transfer of the cyclo-C(CHCH3)CHCHCHCH ligand from the Co adatom of Co(cyclo-C(CHCH3)CHCHCHCH)* to the Co(0001) surface / optB88-vdW//rev-vdW-DF2 (remark: the same calculation in rev-vdW-DF2 missed its lab check) / intrinsic activation energy of the surface step, from the adsorbed reactant: 0.18 eV
α-cristobalite SiO2(101) with 4.9 single silanols per nm², band of the skeletal bend at CH bonded to two C and Hf (the lower in wavenumber of 2 such; 2 modes per cell) at the reacting site before the step O-Hf(C5H5)(NMe2)2* → O-HfH(C5H5)(NMe2)* + MeN=CH2 (earlier: HfCp(NMe2)3 binds at O-H and loses NMe2 as HNMe2), 1.6 nm² cell / PBEsol (remark: not checked against measurements; rough, from few k-points) / integrated IR absorption intensity per cell, summed over both in-plane polarisations: 1.0 km/mol
β-Si3N4(0001) with Cl and NH coverages of 6.0 and 6.0 nm⁻², reaction Cl* + SiMe3(NMe2) → NMe2* + SiMe3Cl (SiMe3(NMe2) = (dimethylamino)trimethylsilane), cell footprint 1.50 nm² / ωB97M-V//r2SCAN+rVV10 with a CCSD(T) cluster correction (remark: not checked against measurements) / reaction energy before product desorption, relative to the separated reactants: -0.65 eV / reaction energy including product desorption, relative to the separated reactants: -0.29 eV / by-product desorption energy: 0.36 eV
β-gallium oxide, N–Si complex (N_O–Si_Ga), charge 0, on the O site with 4 Ga at 1.87 to 2.07 Å and the Ga site with 4 O at 1.84 to 1.87 Å, atom: O with 1 Si at 1.67 Å and 2 Ga at 2.04 Å, 1.7 Å from the defect / r²SCAN / ground-state Bader charge of O: -1.50 e / shift in the QTAIM atomic charge of O from its value in the defect-free crystal: -0.20 e
one H adatom on unsupported puckered single-layer SnS / rev-vdW-DF2 (remark: one charge is never the lowest in HSE06 (negative U); such values missed their lab check) / (+/0) CTL above the VBM: 1.01 eV / donor ionization energy (+/0): 0.50 eV / vacuum-referenced (+1/0) charge transition level: -3.78 eV / acceptor ionization energy (0/-): 0.84 eV / (0/-) CTL below the CBM: 0.66 eV / vacuum-referenced (0/-1) charge transition level: -3.95 eV
otherwise H-passivated 4H-SiC(000-1), reaction SiH2(g) + CH3* → CH2(SiH3)* (insertion in a surface bond) at a surface C atom, adjacent C-H group, surface supercell of 0.98 nm² / transition-state theory on ωB97M-V//r2SCAN+rVV10 with a CCSD(T) cluster correction (remark: not checked against measurements; a structure isn't fully relaxed) / log₁₀ of the rate of crossing the barrier from the gas, per free site, in s⁻¹, at p = 1 Torr and T = 1100 °C: 0.4 / log₁₀ of the rate of crossing the barrier from the gas, per free site, in s⁻¹, at p = 1 Torr and T = 1350 °C: 0.8 / log₁₀ of the rate of crossing the barrier from the gas, per free site, in s⁻¹, at p = 1 Torr and T = 1600 °C: 1.2
amorphous InGaZnO4 (a-InGaZnO4), O atom (bonded to 1 In, 1 Ga and 1 Zn; 3.11 Å from the defect) at an O vacancy holding two H (charge +2; as one H on metal and a hydroxyl; the missing O was bonded to 3 In; nearest metals In at 2.0 Å, In at 2.1 Å, In at 2.3 Å, Zn at 3.1 Å and In at 3.2 Å) / LAK on r2SCAN geometries (remark: such values missed their lab check; a learned potential made the glass) / C_Q (e²qQ/h) of ¹⁷O: 4.17 MHz
conversion of ZnF* + H* to Zn* + HF* over the rhodium (111) surface / r2SCAN+rVV10//rev-vdW-DF2 (remark: this method puts whole depositions too far uphill; the slab's lower magnetic state isn't used) / ΔEr (each adsorbed species calculated separately): 1.02 eV
monoclinic hafnium oxide (P2_1/c), migration of the Na interstitial, path: the lowest for long-range travel within one plane, charge +1 / PBEsol (remark: a rival form or path lies close; not checked against measurements) / minimum eigenvalue of ΔPij = Pij(saddle) − ⟨Pij(ground state)⟩, averaged over orientations, P being the elastic dipole tensor (positive for expansion): -4.4 eV / middle principal value of the elastic dipole difference between the transition state and the orientational average of the ground state, positive for expansion: 8.7 eV / highest principal value of the activation elastic dipole tensor (saddle point minus orientation-averaged ground state, positive for expansion): 12.7 eV
bare RuAl(110), Si atom (bonded to 4 C) of intact adsorbed SiMe4, coverage 1.00 per nm² / r2SCAN ΔSCF on r2SCAN+rVV10 geometries (remark: its lab check passed, but had no case like this; the hole is probably overscreened in this small cell) / binding energy Eb of the silicon 2p3/2 level with respect to the Fermi energy after calibration to one experimental line: 100.32 eV
Si36O75H6 model of amorphous SiO2 with a 1:6 OH-to-Si ratio, reaction Si-O + H2O → Si-OH + H-O of one molecule with one Si-O bond, at one 1.62 Å bond picked for a low product, with the attacked Si bonded to 4 O, and the leaving O to 2 Si at an angle of 152° to the bond, at the transition state / r2SCAN+rVV10 (remark: the glass is a bond-switching model) / imaginary frequency (rest of the glass fixed): 394 cm-1 / separation between the Si under attack and the departing O: 2.13 Å / distance from the molecule-derived O to the attacked Si site: 1.76 Å / distance between the O of the molecule and the transferred H: 1.10 Å / d(O_leaving–H_transferred): 1.31 Å
Al in place of one Mo atom 3.0 Å below the Mo(100) surface / rev-vdW-DF2 (remark: this method missed its lab check on pure metals) / formation energy of substitutional Al on the Mo site (referenced to the elemental solids): -0.64 eV / energy of segregation from the corresponding site 4.6 Å deep to this site (negative if favorable): -0.54 eV
gas-phase reaction Si(CH3)3(NHSi(CH3)3) + SiH(OSiH3)3 → Si(CH3)3(Si(OSiH3)3) + Si(CH3)3(NH2), second reactant: a molecular model of a hydride; surface modeled: silica / transition-state theory with Eckart tunneling on PBE0-D3(BJ)//ωB97X-D3(BJ) (remark: not checked against measurements) / log10 k at 100 °C (high-pressure limit, k in cm³ molecule⁻¹ s⁻¹): -45.3 / log10 k at 200 °C (high-pressure limit, k in cm³ molecule⁻¹ s⁻¹): -39.2 / log10 k at 300 °C (high-pressure limit, k in cm³ molecule⁻¹ s⁻¹): -35.3 / log10 k at 400 °C (high-pressure limit, k in cm³ molecule⁻¹ s⁻¹): -32.5
intrinsic stacking fault on (111) in a random diamond-cubic Ge0.75Sn0.25 alloy, segregation not included / HSE06 on r2SCAN geometries (remark: the same calculation in r2SCAN missed its lab check; the cell has little or no gap) / stacking fault energy: 57.9 mJ/m²
SiH2F adsorbed on Co/Si-terminated CoSi(100) / rev-vdW-DF2 / Bader net charge Q_ads: 0.02 e / ΔΦ upon adsorption (1 adsorbate per 1.17 nm²): 0.19 eV / wavenumber of the stiffest harmonic adsorbate mode: 2085 cm-1
OH adsorbed on bare In0.5Ga0.5As(110), coverage 0.69 per nm², intact / r2SCAN+rVV10 (remark: this method missed its lab check; the alloy is an ordered stand-in) / adsorption energy (negative if bound): -2.61 eV
reaction AlH2(acac)* → AlH(acac)* + H* on Ni(111), acac: acetylacetonate / harmonic transition-state theory on RPBE//rev-vdW-DF2 (remark: a bond is so stretched that an adsorbate may be little more than its pieces; a pose with a barely broken bond is lower) / log10 k_fwd (s⁻¹) at 200 °C: 12.9 / log10 k_fwd (s⁻¹) at 300 °C: 12.9 / log10 k_fwd (s⁻¹) at 400 °C: 12.9
pair of neutral S and Lu atoms in vacuum, most stable electronic state found, E = 0 for the dissociated atoms / scalar-relativistic r2SCAN (remark: not checked against measurements) / E_int at R = 1.2 Å: 48.90 eV / E_int at R = 1.3 Å: 31.28 eV / E_int at R = 1.4 Å: 19.44 eV / E_int at R = 1.5 Å: 11.07 eV / E_int at R = 1.6 Å: 5.161 eV / E_int at R = 1.8 Å: -1.727 eV
the aqueous oxidation of the Si-Ge bond of Si(GeH3)2F-GeH3 (a cluster model of SiGe) by peracetic acid, 3 further explicit waters, etchant at 1 mol/L, multistep oxidation / ωB97M-V/SMD//B3LYP-D4 (remark: this method missed its lab check; the change with temperature is unreliable; ωB97M-V's barriers for Ge and SiGe are far above those from measured etch rates) / maximum Gibbs energy rise from the reactants or any minimum to a later transition state at 80 °C: 91.8 kJ/mol / log10(k_Eyring/s⁻¹) per bond at 80 °C with 1 mol/L etchant: -0.7
pristine (0001) facet of Ru, ordered monolayer of the thiol C12H23F3S (R-SH → RS* + ½ H2, R = 12,12,12-trifluorododecyl), 2-molecule cell, 4.54 molecules/nm² / BEEF-vdW on rev-vdW-DF2 geometries (remark: not checked against measurements) / monolayer formation energy per molecule from the uncoated substrate and the vapor (negative values favorable): -2.46 eV / surface work function prior to functionalisation: 5.23 eV
Pt in place of one Si atom 0.4 Å below the Si-terminated TaSi2(10-12) surface / r2SCAN+rVV10 on rescaled rev-vdW-DF2 geometries (remark: the same calculation in rev-vdW-DF2 missed its lab check on pure metals) / formation energy of substitutional Pt on the Si site (referenced to the elemental solids): 0.50 eV / energy of segregation from the corresponding site 4.2 Å deep to this site (negative if favorable): -0.53 eV
pair of neutral Sr and Bi atoms in vacuum, for the lowest-energy unrestricted determinant found / scalar-relativistic r2SCAN (remark: spin-contaminated, so the true ground state's may differ) / net number of unpaired electrons at 0.5 Å: 5
bixbyite indium oxide (Ia-3), C interstitial defect (C_i), best-case growth conditions for incorporation, μ_C = 0 eV with the elemental standard state as zero / r2SCAN with HSE06 band edges + a hydrogenic model with r2SCAN's band mass (remark: a lower state may be missing; not checked against measurements) / formation energy at the VBM for charge state +1: 1.15 eV / formation energy at the VBM for charge state 0: 3.73 eV
Cu native-oxide surrogate, Cu2O(100) with 5.6 bridging OH per square nanometer, reaction O-H* + Ru(EtCp)(NC4H4) → O-Ru(NC4H4)* + EtCpH (Ru(EtCp)(NC4H4) = (ethylcyclopentadienyl)(pyrrolyl)ruthenium), cell footprint 1.43 nm² / optB88-vdW//r2SCAN+rVV10 (remark: not checked against measurements) / reaction energy before product desorption, relative to the separated reactants: 0.27 eV / reaction energy including product desorption, relative to the separated reactants: 1.03 eV / by-product desorption energy: 0.76 eV
clean amorphous Al2O3, surface Al atom (bonded to 4 O; 1.8 Å below the surface's top heavy atom; one of 9 alike) / r2SCAN ΔSCF on r2SCAN+rVV10 geometries (remark: one small patch, and a learned potential made the glass; its calibration, in a metal, may not carry over) / binding energy Eb of the aluminum 2p3/2 level with respect to the vacuum level on a scale anchored to one measured peak: 80.06 eV
Si(100)-(2×1), with one Cl on each dimer atom, etch step (*Ge)2(*GeCl)SiCl + HCl(g) → (*Ge)(*GeCl)SiCl2 + *GeH (HCl breaking the Si-Ge back bond; Ge in place of three of the site's Si neighbours), 1.18 nm² cell / r2SCAN+rVV10 / Si-Cl distance at the transition state (a bond that the reaction forms): 2.89 Å / Ge-H distance at the transition state (a bond that the reaction forms): 1.76 Å / chlorine–hydrogen separation in the transition state for the bond that breaks: 1.82 Å / silicon–germanium separation in the transition state for the bond that breaks: 2.78 Å / lower bound on the magnitude of the TS imaginary frequency: 457 cm-1
TiN(100) (clean surface), reaction [CH3O]* + Ru(EtCp)2 → EtCp* + [CH3O]Ru(EtCp)* (Ru(EtCp)2 = bis(ethylcyclopentadienyl)ruthenium) at a full inhibitor layer of trimethoxy(phenyl)silane (bound by SiPh(OMe)3 → SiC8H11O2* + CH3O*; 1.1 per nm²), less one molecule per cell,, surface cell area 1.78 nm², p = 10 Pa / transition-state theory on rev-vdW-DF2//r2SCAN+rVV10 (remark: not checked against measurements; an unconfirmed saddle; its electronic state is in doubt; with estimated vibrations) / log10 of the rate constant from the adsorbed state in s⁻¹ at 250 °C: -12.2
amorphous In-Ga-Zn oxide (In:Ga:Zn = 1:2:1), O atom (bonded to 1 Ga and 2 Zn; 1.53 Å from the defect) at interstitial H (charge -1; as a hydroxyl; nearest metals Zn at 2.4 Å, Ga at 2.5 Å, Zn at 2.6 Å, Ga at 2.7 Å and Zn at 2.7 Å) / r²SCAN (remark: such values missed their lab check; a learned potential made the glass; it may ionize in a larger cell; metals trap two of the electrons, and in HSE06 such forms are almost never as stable as charge +1) / C_Q (e²qQ/h) of ¹⁷O: 4.72 MHz / asymmetry ηQ of the quadrupole coupling tensor: 0.35
the reaction WOCl2* → WCl2* + O* on W(110) / harmonic transition-state theory on RPBE//rev-vdW-DF2 (remark: no saddle, as the path falls straight to the products) / log10 k_fwd (s⁻¹) at 200 °C: 7.1 / log10 k_fwd (s⁻¹) at 300 °C: 8.0 / log10 k_fwd (s⁻¹) at 400 °C: 8.6 / log10 of the reverse rate coefficient in s⁻¹ per surface site at 300 °C, for unit coverages of the reacting species: 2.2
oxygen vacancy (V_O) close to the interface between amorphous Al2O3 and amorphous InGaZnO4, layer: amorphous Al2O3, distance from interface 1: 1.2 Å, bonded atoms: 2 Al + 1 Ga / HSE06 (remark: one site in one model; a metastable level; includes a wider rearrangement of the stack; not converged with the cell's size; this method missed its lab check; includes rebonding) / vertical transition level relative to the a-InGaZnO4 valence band maximum, q = 0 → +1: 0.68 eV / lattice relaxation energy following the vertical 0 → +1 transition: 1.69 eV / configuration coordinate displacement ΔQ for the +1/0 transition: 4.3 amu^½ Å
gas-phase reaction SiI3 → SiI2 + I / a collision-limit estimate on ωB97M-V//PBE0-D3(BJ) (remark: not checked against measurements) / log10 of an upper bound on the high-pressure rate constant in s⁻¹ at 200 °C: 1.8 / log10 of an upper bound on the high-pressure rate constant in s⁻¹ at 300 °C: 4.4 / log10 of an upper bound on the high-pressure rate constant in s⁻¹ at 400 °C: 6.1
BaMg4Si3 (P4/mmm), relaxed using the r2SCAN functional / LAK + Boltzmann transport with a constant relaxation time (remark: the same calculation in r2SCAN missed its lab check on Hall coefficients for a constant mean free path; its Fermi surface is small, so slight doping could change this greatly) / low-field ordinary Hall constant at 295 K for a field applied along the a direction (positive if hole-like): 153 ×10⁻¹⁰ m³/C / initial slope dρ_H/dB of the ordinary Hall resistivity at 295 K for B ∥ c (negative if electron-like): -243 ×10⁻¹⁰ m³/C / orientation-averaged normal Hall coefficient at 295 K (low field, negative for n-type conduction): 21.1 ×10⁻¹⁰ m³/C